Q: What does HISS give for oxygen vacancy with incorporated sulfur near the interface between amorphous Al2O3 and the amorphous InGaZnO4 beneath it (5.1 Å into the amorphous Al2O3 from interface 1) (remark: one site in one model; not checked against measurements)?
A: The binding energy (positive if bound) relative to a free S atom (charge +1 before and after) is 2.98 eV and the binding energy (positive if bound) relative to a free S atom (charge 0 before and after) is 5.28 eV.